ZnMg₂S₃ [Cc], Eu_Zn defect | r2SCAN with HSE06 band edges | transition level above valence band (+1/0) 1.28 eV | transition level below conduction band (+1/0) 2.82 eV